Relaxed structures from a DFT study of C on O's site next to Ga on Zr's site in ZrO2 (P21/c)

They can include metastable forms and reference structures, such as a clean host or a free molecule. Learned potentials proposed many of the starting structures, and made any amorphous part.

A periodic cell (CGaO95Zr47, charge +2, net moment 1 μB), relaxed in r2SCAN:
144
Lattice="-4.2817 -10.4501 -5.2588 4.2817 -10.4501 5.2588 -11.1779 5.2251 5.2588" pbc="T T T"
Zr -3.353 -10.212 -3.725
O -4.957 -9.103 -2.763
O -4.473 -11.786 -2.547
O -4.472 -6.573 -2.535
O -2.652 -14.838 -1.79
O -7.782 -9.573 -1.837
O -2.642 -9.586 -1.8
O -2.655 -4.339 -1.802
Zr -6.08 -5.485 -1.551
Zr -6.053 -10.66 -1.546
Zr -3.828 -13.276 -1.117
Zr -8.977 -8.074 -1.1
Zr -3.828 -8.048 -1.11
O -2.056 -17.533 -0.899
O -7.237 -12.168 -0.811
O -2.081 -12.218 -0.844
O -12.39 -6.984 -0.829
O -7.262 -6.963 -0.803
O -2.089 -6.958 -0.834
O -0.113 -19.601 -0.104
O -5.401 -14.417 -0.119
O -0.2 -14.384 -0.108
O -10.549 -9.186 -0.096
O -5.397 -9.182 -0.128
O -0.264 -9.161 -0.107
O -5.442 -3.987 -0.113
O -10.552 -3.948 -0.106
O -0.263 -3.928 -0.132
O -4.902 -11.717 0.095
O -10.074 -6.495 0.127
O -4.919 -6.493 0.101
O -3.095 -13.932 0.814
O -8.209 -8.732 0.807
O -3.084 -8.677 0.823
O -8.219 -3.516 0.802
O -3.062 -3.453 0.755
O -13.331 -3.437 0.861
Zr -1.327 -18.092 1.077
Zr -1.378 -12.864 1.088
Zr -6.472 -12.825 1.1
Zr -11.639 -7.626 1.11
Zr -6.489 -7.618 1.101
Zr -1.37 -7.572 1.094
Zr -11.608 -2.383 1.125
Zr -6.51 -2.405 1.118
Zr -1.32 -2.376 1.088
Zr -4.264 -15.462 1.531
Zr 0.909 -15.447 1.535
Zr -9.406 -10.215 1.545
Zr -4.249 -10.224 1.508
Zr 0.725 -10.205 1.504
Zr -9.407 -5.011 1.542
Zr -4.256 -4.988 1.513
Zr 0.902 -5.006 1.53
Zr -4.262 0.206 1.52
O -2.527 -16.57 1.776
O -7.682 -11.322 1.843
O -2.521 -11.294 1.784
O -12.81 -6.084 1.801
O -2.525 -6.054 1.796
O -2.524 -0.88 1.785
O -7.712 -6.159 1.889
O -7.68 -0.903 1.852
O -0.719 -14.372 2.502
O -5.839 -14.329 2.517
O -10.986 -9.11 2.533
O -5.818 -9.093 2.517
O -0.699 -9.064 2.507
O -10.972 -3.889 2.535
O -5.831 -3.877 2.513
O -0.683 -3.845 2.495
O -5.845 1.326 2.529
O -5.348 -17.032 2.746
O -0.27 -11.855 2.707
O -5.339 -11.79 2.73
O -5.338 -6.553 2.727
O -10.493 -11.778 2.755
O -10.5 -6.576 2.769
O -0.212 -6.546 2.751
O -10.494 -1.365 2.764
O -5.348 -1.341 2.759
O -3.509 -14.813 3.427
O -8.635 -4.311 3.442
O -3.502 -4.329 3.428
O -8.676 -14.843 3.479
O -3.506 -9.587 3.45
O -8.618 -9.5 3.481
O -8.649 0.844 3.476
C 2.201 -10.925 3.625
O 1.279 -9.961 3.622
Zr -6.92 -15.897 3.748
Zr -12.077 -10.666 3.729
Zr -6.898 -10.657 3.713
Zr -1.799 -10.684 3.745
Zr -12.093 -5.445 3.721
Zr -6.913 -5.422 3.739
Zr -1.782 -5.418 3.725
Zr -12.09 -0.209 3.732
Zr -6.918 -0.236 3.77
Zr 0.319 -13.352 4.131
Zr -4.696 -13.295 4.149
Zr -4.645 -8.031 4.127
Zr -9.77 -13.217 4.174
Zr -9.834 -8.019 4.195
Zr 0.406 -8.004 4.209
Zr -9.842 -2.839 4.173
Zr -4.679 -2.809 4.155
Zr -9.829 2.377 4.155
O 1.953 -12.034 4.334
O -2.973 -12.198 4.437
O -2.933 -6.965 4.43
O -8.066 -12.163 4.454
O -8.124 -1.766 4.5
O -8.187 -6.781 4.671
O -6.248 -3.948 5.147
O -1.147 -9.187 5.16
O -6.277 -9.14 5.154
O -5.74 -6.492 5.332
O -10.927 3.962 5.326
O -10.948 -11.689 5.364
O -5.755 -11.689 5.371
O -0.679 -11.741 5.38
O -10.966 -6.462 5.388
O -0.614 -6.521 5.366
O -10.938 -1.258 5.383
O -5.786 -1.268 5.397
O -3.953 -8.704 6.085
O 1.204 -8.707 6.064
O -3.915 -3.467 6.074
O -9.106 1.747 6.082
O -9.09 -8.591 6.18
O -9.067 -3.63 6.188
Zr -7.233 -7.725 6.309
Zr -2.211 -7.641 6.383
Zr -7.353 -2.402 6.39
Zr -5.063 -4.996 6.74
Zr -5.085 -10.258 6.809
O -8.516 -11.268 7.053
O -3.368 -6.088 7.06
O -8.546 -0.878 7.071
O -6.666 -9.131 7.784
O -6.622 -3.865 7.776
O -6.249 -6.572 7.905
Ga -7.129 -5.268 9.036

A periodic cell (CGaO95Zr47, charge +1), relaxed in r2SCAN:
144
Lattice="-4.2817 -10.4501 -5.2588 4.2817 -10.4501 5.2588 -11.1779 5.2251 5.2588" pbc="T T T"
Zr -3.349 -10.215 -3.722
O -4.957 -9.105 -2.758
O -4.479 -11.785 -2.551
O -4.476 -6.579 -2.53
O -2.653 -14.833 -1.794
O -7.783 -9.575 -1.831
O -2.642 -9.589 -1.797
O -2.665 -4.379 -1.798
Zr -6.053 -10.662 -1.547
Zr -6.071 -5.473 -1.547
Zr -3.834 -13.277 -1.126
Zr -8.974 -8.074 -1.1
Zr -3.825 -8.051 -1.106
O -2.053 -17.525 -0.891
O -7.24 -12.168 -0.813
O -2.09 -12.21 -0.84
O -12.383 -6.979 -0.825
O -7.26 -6.955 -0.801
O -2.083 -6.975 -0.835
O -0.118 -19.599 -0.097
O -5.403 -14.417 -0.128
O -0.211 -14.393 -0.111
O -10.548 -9.185 -0.097
O -5.404 -9.182 -0.125
O -0.254 -9.164 -0.118
O -5.435 -3.984 -0.111
O -10.546 -3.946 -0.109
O -0.257 -3.932 -0.137
O -4.909 -11.717 0.094
O -10.069 -6.493 0.132
O -4.916 -6.495 0.106
O -3.097 -13.939 0.803
O -8.209 -8.729 0.808
O -3.087 -8.685 0.824
O -8.215 -3.519 0.801
O -3.06 -3.455 0.758
O -13.326 -3.445 0.857
Zr -1.334 -2.354 1.049
Zr -1.329 -18.092 1.082
Zr -1.386 -12.858 1.094
Zr -6.476 -12.826 1.101
Zr -11.641 -7.621 1.115
Zr -6.49 -7.614 1.103
Zr -1.349 -7.604 1.094
Zr -11.606 -2.382 1.126
Zr -6.504 -2.405 1.115
Zr -4.261 -15.465 1.52
Zr 0.908 -15.455 1.533
Zr -9.409 -10.214 1.546
Zr -4.26 -10.222 1.512
Zr -9.406 -5.008 1.545
Zr -4.245 -4.988 1.512
Zr 0.896 -5.001 1.526
Zr -4.264 0.208 1.516
Zr 0.801 -10.253 1.587
O -2.521 -16.562 1.778
O -7.684 -11.319 1.844
O -2.557 -11.31 1.791
O -12.806 -6.083 1.808
O -2.518 -6.07 1.792
O -2.528 -0.873 1.783
O -7.713 -6.161 1.893
O -7.683 -0.9 1.851
O -0.71 -14.371 2.495
O -5.832 -14.329 2.511
O -10.986 -9.103 2.533
O -5.832 -9.089 2.523
O -0.714 -9.083 2.508
O -10.968 -3.89 2.53
O -5.827 -3.879 2.515
O -0.682 -3.847 2.484
O -5.843 1.33 2.527
O -5.341 -17.031 2.746
O -0.324 -11.855 2.731
O -5.35 -11.788 2.736
O -5.341 -6.553 2.734
O -0.2 -6.564 2.747
O -10.493 -11.77 2.761
O -10.499 -6.57 2.781
O -10.492 -1.364 2.766
O -5.35 -1.342 2.76
O -3.504 -14.806 3.423
C 2.222 -11.013 3.364
O -8.63 -4.31 3.441
O -3.496 -4.333 3.425
O -8.652 -14.828 3.476
O -3.522 -9.581 3.452
O -8.624 -9.499 3.479
O -8.649 0.853 3.473
O 1.338 -9.919 3.605
Zr -6.914 -15.898 3.746
Zr -12.081 -10.668 3.731
Zr -1.807 -10.679 3.745
Zr -6.906 -10.648 3.724
Zr -12.083 -5.44 3.746
Zr -6.914 -5.424 3.745
Zr -1.771 -5.432 3.716
Zr -12.09 -0.217 3.736
Zr -6.921 -0.237 3.767
Zr -4.693 -13.293 4.147
Zr 0.355 -13.335 4.117
Zr -4.66 -8.03 4.141
Zr -9.774 -13.224 4.174
Zr 0.433 -8.052 4.188
Zr -9.844 -8.021 4.206
Zr -9.845 -2.849 4.186
Zr -4.678 -2.816 4.155
Zr -9.832 2.388 4.153
O 1.992 -12.094 4.281
O -2.983 -12.192 4.448
O -2.943 -6.96 4.434
O -8.07 -12.159 4.456
O -8.122 -1.759 4.497
O -8.195 -6.781 4.676
O -6.246 -3.948 5.148
O -1.143 -9.188 5.159
O -6.292 -9.125 5.17
O -5.754 -6.487 5.343
O -10.92 3.967 5.331
O -10.944 -11.697 5.369
O -5.758 -11.683 5.374
O -0.679 -11.736 5.385
O -10.971 -6.487 5.411
O -0.612 -6.523 5.36
O -10.937 -1.258 5.383
O -5.783 -1.266 5.397
O -3.947 -8.706 6.084
O 1.195 -8.695 6.083
O -3.913 -3.471 6.07
O -9.103 1.751 6.082
O -9.091 -8.62 6.17
O -9.065 -3.601 6.182
Zr -7.267 -7.689 6.347
Zr -2.202 -7.634 6.375
Zr -7.358 -2.401 6.392
Zr -5.093 -10.247 6.811
Zr -5.067 -4.997 6.754
O -8.515 -11.28 7.054
O -3.361 -6.087 7.061
O -8.543 -0.869 7.071
O -6.677 -9.124 7.789
O -6.604 -3.853 7.781
O -6.206 -6.57 7.916
Ga -7.187 -5.267 9.046

A periodic cell (CGaO95Zr47, charge -3), relaxed in r2SCAN:
144
Lattice="-4.2817 -10.4501 -5.2588 4.2817 -10.4501 5.2588 -11.1779 5.2251 5.2588" pbc="T T T"
Zr -3.428 -10.265 -3.781
O -4.968 -9.114 -2.661
O -4.519 -11.788 -2.452
O -4.445 -6.582 -2.523
O -2.622 -14.771 -1.83
O -7.802 -9.58 -1.798
O -2.611 -9.564 -1.807
O -2.634 -4.361 -1.806
Zr -6.041 -5.465 -1.566
Zr -6.062 -10.665 -1.502
Zr -3.825 -13.284 -1.101
Zr -8.969 -8.059 -1.094
Zr -3.818 -8.075 -1.112
O -2.158 -17.367 -0.81
O -7.254 -12.182 -0.795
O -2.093 -12.182 -0.807
O -12.359 -6.99 -0.828
O -7.238 -6.966 -0.807
O -2.086 -6.97 -0.82
C -0.314 -19.798 -0.167
O -5.393 -14.4 -0.126
O -0.243 -14.4 -0.118
O -10.523 -9.198 -0.117
O -5.408 -9.184 -0.082
O -0.238 -9.182 -0.127
O -10.53 -3.965 -0.116
O -0.248 -4.011 -0.111
O -5.376 -3.946 -0.141
O -4.927 -11.718 0.147
O -10.049 -6.502 0.128
O -4.914 -6.492 0.107
O -3.068 -13.929 0.818
O -8.212 -8.716 0.83
O -3.083 -8.712 0.823
O -13.339 -3.518 0.83
O -8.206 -3.495 0.814
O -3.053 -3.489 0.795
Zr -1.271 -18.211 1.025
Zr -6.505 -12.858 1.113
Zr -1.335 -12.842 1.106
Zr -11.645 -7.629 1.102
Zr -6.487 -7.618 1.105
Zr -1.347 -7.616 1.095
Zr -11.676 -2.397 1.086
Zr -6.484 -2.389 1.089
Zr -1.307 -2.358 1.101
Zr -4.218 -15.476 1.537
Zr 0.889 -15.469 1.518
Zr -9.416 -10.237 1.547
Zr -4.267 -10.23 1.544
Zr 0.902 -10.219 1.527
Zr -9.411 -5.007 1.53
Zr -4.252 -4.99 1.492
Zr 0.91 -4.997 1.514
Zr -4.254 0.227 1.529
O -2.518 -16.534 1.82
O -7.687 -11.334 1.834
O -2.536 -11.328 1.816
O -12.779 -6.117 1.814
O -7.683 -6.112 1.826
O -2.533 -6.094 1.8
O -7.676 -0.868 1.791
O -2.55 -0.879 1.847
O -5.806 -14.33 2.516
O -0.667 -14.33 2.502
O -10.974 -9.097 2.523
O -5.836 -9.097 2.53
O -0.742 -9.103 2.478
O -10.967 -3.883 2.513
O -5.823 -3.883 2.481
O -0.67 -3.879 2.513
O -5.84 1.347 2.513
O -0.206 -11.799 2.742
O -10.521 -11.749 2.744
O -5.347 -6.567 2.736
O -0.224 -6.561 2.743
O -10.506 -1.345 2.748
O -5.364 -1.347 2.743
O -5.329 -17.028 2.754
O -5.358 -11.793 2.763
O -10.467 -6.566 2.766
O -8.6 -14.806 3.422
O 1.473 -9.576 3.446
O -8.64 -4.336 3.432
O -3.498 -4.335 3.413
O -8.661 0.873 3.424
O -3.49 -14.798 3.457
O -3.517 -9.586 3.458
O -8.643 -9.549 3.46
Zr -6.925 -15.904 3.728
Zr -12.085 -10.691 3.742
Zr -1.768 -10.664 3.727
Zr -12.089 -5.445 3.715
Zr -6.922 -5.446 3.73
Zr -1.785 -5.433 3.725
Zr -12.074 -0.225 3.737
Zr -6.945 -0.209 3.722
Zr -6.942 -10.691 3.766
Ga 3.069 -10.527 3.828
Zr -9.919 -13.386 4.153
Zr -4.689 -13.286 4.158
Zr 0.519 -13.262 4.154
Zr -4.709 -8.059 4.165
Zr -9.835 -8.049 4.179
Zr 0.425 -8.027 4.166
Zr -9.844 -2.835 4.152
Zr -4.689 -2.837 4.151
Zr -9.882 2.441 4.154
O -2.954 -12.191 4.433
O -2.973 -6.96 4.427
O -8.116 -1.731 4.423
O -8.111 -12.17 4.472
O 2.238 -12.155 4.469
O -8.138 -6.909 4.51
O -1.153 -9.178 5.135
O -6.256 -3.958 5.083
O -6.277 -9.182 5.163
O -10.937 -11.708 5.36
O -5.763 -11.723 5.384
O -0.628 -11.707 5.371
O -10.943 -6.492 5.388
O -5.792 -6.494 5.351
O -0.668 -6.476 5.379
O -10.93 -1.293 5.378
O -5.778 -1.269 5.373
O -10.764 3.688 5.578
O -3.917 -3.513 6.04
O -9.007 1.636 6.044
O -9.109 -8.678 6.117
O -3.945 -8.705 6.071
O 1.145 -8.678 6.097
O -9.082 -3.498 6.06
Zr -7.368 -7.553 6.442
Zr -2.217 -7.612 6.365
Zr -7.345 -2.381 6.357
Zr -5.14 -10.218 6.793
Zr -5.151 -5.024 6.807
O -8.551 -11.317 7.072
O -3.355 -6.089 7.058
O -8.577 -0.915 7.097
O -8.511 -6.028 7.199
O -6.585 -3.788 7.636
O -6.736 -9.116 7.784
O -6.094 -6.621 7.949
